Computed values

tetragonal ordered Hf$_{0.5}$Ti$_{0.5}$Al in P4/mmm, No. 123; HSE06 hybrid DFT; bulk modulus B 116 GPa
Ca6Se3TeS2 in C2/m; DFT (PBEsol); bulk modulus B 52 GPa
orthorhombic HfTa$_3$C$_4$ in Cmmm, No. 65; DFT (PBEsol); bulk modulus B 321 GPa
NbPd2Cu in P4/mmm; HISS (remark: doubtful: it relaxed to a cell whose proportions differ from the given one's by over 8%); bulk modulus B 161 GPa